When rhombohedral Tl2AgCrI6 (thallium silver chromium iodide) in R3, no. 146 is calculated with r2SCAN+U+rVV10, the Vzz(Ag) is 14.9 ×10²¹ V/m², the EFG asymmetry (Ag) is 0.00, the Vzz(Cr) is -0.112 ×10²¹ V/m², the EFG asymmetry (Cr) is 0.00, the magnitude of e²qQ/h at the Cr site is 0.406 MHz and the highest Cr NQR frequency is 0.203 MHz.